First-principles data

C12H12P2S2 (P-1), at 3 GPa by HSE12s => calculated minimum direct energy gap 2.626 eV, reciprocal of the direction-averaged inverse hole effective mass 1.267 m0
Ba3Mn2O7 (Imm2) by SevenNet-l3i5 (machine-learned potential) (remark: doubtful) => polycrystalline shear modulus in the Voigt-Reuss-Hill approximation 46.80 GPa, E_VRH 118.1 GPa, ν_H 0.262, isotropic aggregate V_P 4.911 km s⁻¹, transverse elastic wave velocity in the polycrystal 2.788 km s⁻¹, θ_D from the mean sound velocity 377.9 K
La4GeSi3 (Pmm2), -1.5% biaxial strain in the (001) plane by HSE06 => calculated energy gap 0.00 eV
Hf2ZrCo4Ge2Si2 (Immm) by r²SCAN => θ_D from the mean sound velocity 478.6 K
indium(II) selenide (InSe) (P63mc) by GW (G₀W₀@r2SCAN) => calculated energy gap 1.33 eV [observed: InSe (γ): band gap 1.25 eV (direct, bulk)]
Y3RuSn3Ge2 (P-62m) by PET-OMat-S (machine-learned potential) => volume per atom 22.7 A^3/atom
CdInGaGeN4 (I-4), -2% uniaxial strain along [100] by LAK => calculated minimum direct energy gap 1.372 eV
Al6N2P3As (Cm) by r²SCAN => ΔE_f -0.79 eV per atom
MgSnSe2 (P4/mmm), on the lattice of MgPbSe2 by BEEF-vdW => DOS near E_F (about ±0.2 eV) 0.071 states/eV per atom
In3Al2N4Sb (R3m) by HLE17 => DOS near E_F (about ±0.2 eV) 0.089 states/eV per atom
Mg3V2Se8 (R-3m) by PET-OMAD-S (machine-learned potential) => lowest zone-centre optic mode frequency (negative when imaginary) -50.54 cm^-1
Hf4Si2CP (P-3m1) by revTPSS => volume per atom 16.5 A^3/atom
CuIn3P2Te2 (P-4m2) by r²SCAN (remark: without LO-TO splitting) => highest-frequency Γ mode without LO–TO splitting 310 cm^-1
RuGa2 (P4/mmm) by r²SCAN => bulk modulus K 146 GPa
LiBa2AgAs2 (P-6m2) by PBEsol => ΔE_f -0.91 eV per atom
Cu2GaFeO4 (P-6m2) by HSE06 => volume per atom 11.2 A^3/atom
ScPd2Cd (Fm-3m) by PBEsol => optical reflectivity at a wavelength of 589 nm 39.26 %, n at 589 nm 2.233, k (589 nm) 2.062, n at 193 nm 1.061, k (193 nm) 1.835
TaWCo6 (Pmm2), -1% biaxial strain in the (001) plane by HSE06 => DOS near E_F (about ±0.2 eV) 0.456 states/eV per atom, spin polarization P close to the Fermi level -31.26 %, maximum atom-resolved spin moment 1.490 μ_B
hexagonal Sb2Te (P-3m1), +3% shear strain between [11-20] and [1-100] by r2SCAN+D3(BJ) => DOS near E_F (about ±0.2 eV) 0.078 states/eV per atom, strain energy 2.651 meV per atom, shear component of the stress tensor 0.887 GPa
Ga8P4As3Sb (P3m1) by PBEsol => volume per atom 22.0 A^3/atom
Fe7Ni5 (Pmm2) by HSE12s => magnetic moment per atom 2.21 μB/atom
Ta2NbW5 (Cmmm) by optB88-vdW => DOS near E_F (about ±0.4 eV) 0.534 states/eV per atom
Ge2SeTe, sheet by HSE06 => VBM depth below vacuum 4.58 eV
Au2Ag3NiIn2 (Amm2), on the lattice of Au2Cu3NiIn2 by PBEsol => calculated energy gap 0.00 eV